Calculated properties

RPBE on rescaled r2SCAN geometries predicts that a suspended (110)-oriented film, 1.21 nm in thickness, of AlNi [Pm$\bar{3}$m, #221] (6 atomic layers, with 8.6 O atoms/nm² adsorbed in an ordered layer on the top face) (remark: not checked against measurements) has a surface binding energy per adsorbed O atom with respect to ½ O$_2$ (negative if favourable, not ZPE-corrected) of -3.14 eV.